1. orthorhombic GeSe, germanium-site gadolinium: DD-RSH-CAM nearest-neighbour Gd–Se distance, charge state +1 2.88 Å, distance of the Gd atom from the lattice site, charge +1 0.61 Å